Calculated properties

Task: estimate the r2SCAN+U result for Mn1 O6 Pd1 Pt2 (P2/m).
Answer: density 9.36 g/cc, formation energy ΔEcp relative to the most competing phases 52 meV atom⁻¹ and DOS(EF) 0.24 per eV per atom

Task: estimate the r²SCAN result for O4 Pb1 W1 (I41/amd).
Answer: magnetization M 0.0 μB/atom

Q: What does r²SCAN give for B1 Ir3 Sc1 (P-6m2)?
A: The density is 14.85 g/cc, the formation energy ΔEcp relative to the most competing phases is 161 meV atom⁻¹, the E_coh is 6.95 eV atom⁻¹ and the DOS(EF) is 0.81 per eV per atom.

Q: What does r2SCAN, from the Fermi surface give for Al16 Cu12 Li1 (I-43m)?
A: The average plasma frequency is 4.78 eV.

Task: estimate the r²SCAN result for a (100)-oriented Ge3 O8 Si1 surface (Cmmm).
Answer: surface energy γ 1.2 J/m2

Q: What does Meep, on r2SCAN+rVV10 give for In2 Ir1 Pd1 (P4/mmm)?
A: The dense-line contrast of the mask is 95.5 % and the mask ΔBF between two pitches is 5.7 nm.

Q: What does r²SCAN give for Zr3GeO8 (I-42m)?
A: The bulk modulus B is 219 GPa.

Task: estimate the HSE result for As1 Ge2 P1 (R3m).
Answer: magnetization M 0.0 μB/atom

Task: estimate the HSE result for Ba1 La2 O8 Si2 (C2/c).
Answer: computed band gap 5.3 eV

Task: estimate the GGA-PBEsol result for Ag3 Cs7 (P-3m1).
Answer: magnetization M 0.0 μB/atom

Q: What does r²SCAN give for Pa2 Se1 (P4/nmm) (remark: the magnetic order is undecided)?
A: The magnetization M is 0.0 μB/atom.

Q: What does HSE give for Ac2 O3 (C2/m)?
A: The computed band gap is 4.7 eV.

Task: estimate the r2SCAN+U result for a (10-10)-oriented Ag1 La1 Mn2 O9 Sr3 surface (P3) (remark: may be polar).
Answer: surface energy γ 1.3 J/m2

Q: What does r²SCAN give for As1 I1 Zn2 (I-42d)?
A: The formation energy per atom is -0.4 eV atom⁻¹.

Q: What does r²SCAN give for Na2 Pb5 Pt3 (Cmc21)?
A: The relative spread of the superconducting gap Δk across the Fermi surface in r2SCAN is 21 %, the coherence length ξ of the defect-free superconductor is 196 nm, the defect-free London length λL with the r2SCAN functional is 74 nm, the r2SCAN-calculated λ × mean-squared phonon energy is 44 meV² and the logarithmic moment ω_log of the Eliashberg spectral function at the r2SCAN level is 5.8 meV.

Task: estimate the r²SCAN result for the (112) surface of ScTaO4 (I-4m2).
Answer: surface energy γ 1.2 J/m2

Task: estimate the HSE06+D3 result for beta-TeO2.
Answer: magnetization M 0.0 μB/atom

Q: What does r²SCAN give for Co24 Ta5 (I-43m)?
A: The max. atomic moment is 1.78 μ_B, the magnetisation μ0M is 1.31 T, the absolute DOS spin polarization at EF is 40 % and the energy by which FM order is favored over the best competing order is 118 meV per magnetic atom.

Task: estimate the r2SCAN+U result for Cu1 O1 Tl1 (P212121).
Answer: density 7.85 g/cc and formation energy ΔEcp relative to the most competing phases 35 meV atom⁻¹

Task: estimate the r²SCAN result for Al1 O1 Sc3 (Pm-3m) (spin-orbit: if heavy).
Answer: logarithmic moment ω_log of the Eliashberg spectral function at the r2SCAN level, after any spin-orbit correction 25.3 meV, defect-free London length λL calculated with r2SCAN, including the spin-orbit correction if any 63 nm, ξ0 (clean limit, r2SCAN + any SOC correction) 693 nm and λ⟨ω²⟩ (r2SCAN, with any SOC correction) 368 meV²

Q: What does r2SCAN+rVV10 give for a (011)-oriented S8 Sr1 Ti1 Tl5 V1 surface (P21)?
A: The surface energy γ is 0.3 J/m2.

Task: estimate the PBEsol, with HSE06's band energies result for C8 Ge1 Si7 (C2) (remark: not converged).
Answer: full-matrix-element hole mobility along the axis where it is largest 280 cm²/Vs

Task: estimate the HSE result for N4 P2 Pb1 (P63).
Answer: computed band gap 4.0 eV

Task: estimate the linear response in PBEsol result for C2 Nb1 Zr1 (P-3m1).
Answer: λ 0.61

Task: estimate the r²SCAN result for BaPd3Sb5 (P6/mmm).
Answer: magnetization M 0.0 μB/atom

Q: What does r²SCAN give for Cu1 O6 Re2 (Immm) (remark: the magnetic order is undecided)?
A: The energy by which FM order is favored over the best competing order is -3 meV per magnetic atom.

Q: What does the Wannier-Mott model (on r2SCAN's masses and permittivity) give for SrZnOTe (P3m1) (remark: by the Wannier-Mott model)?
A: The computed binding energy of the exciton associated with the optical gap is 0.06 eV.

Task: estimate the Boltzmann equation in r2SCAN result for Bi2 Mg1 Ni2 Ti1 (I-42d) (temperature: 300).
Answer: mean phonon thermal conductivity at 300 K calculated with the r2SCAN functional 6.84 W/m·K, lattice thermal conductivity along the least conductive direction at 300 K (BTE, r2SCAN) 6.57 W/m·K, ratio of κL in the most conductive direction to that in the least conductive at 300 K (Boltzmann transport, r²SCAN) 1.06, average frequency-normalised phonon linewidth at 300 K (Boltzmann transport, r2SCAN) 0.70 % and off-diagonal share of the lattice thermal conductivity at 300 K from r2SCAN Boltzmann transport 2.00 %

Q: What does r²SCAN give for Br3 Na1 Sr1 (R3c)?
A: The bulk modulus B is 19 GPa.

Q: What does r2SCAN+U give for MnGe(BO3)2 (R-3)?
A: The bulk modulus B is 168 GPa.

Q: What does r²SCAN give for Au2 Cs1 Zn2 (I4/mmm)?
A: The formation energy per atom is -0.2 eV atom⁻¹.

Q: What does Boltzmann equation in r2SCAN+rVV10 give for W7MoTe16 (Pm) (remark: relaxed again to a c axis 9% shorter than its try's)?
A: The off-diagonal share of the lattice thermal conductivity at 300 K from r2SCAN Boltzmann transport is 2.00 % and the average frequency-normalised phonon linewidth at 300 K (Boltzmann transport, r2SCAN) is 0.70 %.